Computed values

* MoCl5 adsorbed on amorphous SiO2 with 2.1 OSiMe3 and 2.1 OH per nm², coverage 0.69 per nm², intact: ωB97M-V//r2SCAN+rVV10 (remark: not checked against measurements; distant slab atoms move, so it may depend on the cell's size; one small patch, and a learned potential made the glass; the surface is metastable, as it has a lower form) adsorption energy, defined as E(adsorbate/surface) − E(surface) − E(free adsorbate) -0.98 eV
* In-Ga-Zn oxide (amorphous, 1:2:1 metal atomic ratio), O atom (bonded to 1 In and 2 Ga at 1.85 to 2.06 Å), melt-quench model no. 2, without defects: r2SCAN (remark: such values missed their lab check; a learned potential made the glass) ¹⁷O QCC (C_Q) 6.06 MHz, quadrupolar asymmetry parameter η_Q 0.13